DFT results

Crystal  Space group  Theory  Remark  Highest optical phonon frequency at Γ [cm⁻¹]
KIrSe2  R-3m  r²SCAN  without LO-TO splitting  216
Nb5VMo2  C2  GGA-PBEsol  without LO-TO splitting  250
CdHgS2  P3m1  PET-OMAD-S (machine-learned potential)  without LO-TO splitting  290
Mg6Al2N  Fm-3m  PET-OMat-S (machine-learned potential)  without LO-TO splitting  455